DFT results

PBE+D4 gives CuInTe2 [I-42d, No. 122] (+0.75% biaxial strain in the (110) plane) a total energy per atom referenced to zero strain of 0.896 meV/atom and a ⟨σ∥⟩ (tension positive) of 0.611 GPa.
LDA gives HgZnTe2 [P3m1] (-0.75% biaxial strain in the (0001) plane) a total energy per atom referenced to zero strain of 0.933 meV/atom and a ⟨σ∥⟩ (tension positive) of -0.650 GPa.
SevenNet-l3i5 (machine-learned potential) gives MgZnO2 [P3m1, No. 156] (-1.5% biaxial strain in the (0001) plane) a total energy per atom referenced to zero strain of 3.508 meV/atom and a ⟨σ∥⟩ (tension positive) of -3.093 GPa.
LDA gives an isolated sheet of TaInPCl (+1.5% biaxial strain in its plane) a total energy per atom referenced to zero strain of 4.385 meV/atom and an average in-plane stress (tensile positive) of 2.347 N/m.
MACE-MPA-0+D3(BJ) (machine-learned potential) gives CaBi2SnO6 [R-3, No. 148] (+0.75% biaxial strain in the (0001) plane) a total energy per atom referenced to zero strain of 1.185 meV/atom and a ⟨σ∥⟩ (tension positive) of 1.643 GPa.
GFN1-xTB (tight binding) gives In4GaP3As2 [R3m, No. 160] (+1.2% biaxial strain in the (0001) plane) a total energy per atom referenced to zero strain of 2.432 meV/atom and a ⟨σ∥⟩ (tension positive) of 1.221 GPa.
MACE-MPA-0 (machine-learned potential) gives LaCeH6 [R-3m] (+3% biaxial strain in the (11-20) plane) a total energy per atom referenced to zero strain of 10.12 meV/atom and a ⟨σ∥⟩ (tension positive) of 4.971 GPa.
r²SCAN gives SiGe5N8 [Pm, No. 6] (-0.8% biaxial strain in the (001) plane) a total energy per atom referenced to zero strain of 2.014 meV/atom and a ⟨σ∥⟩ (tension positive) of -3.149 GPa.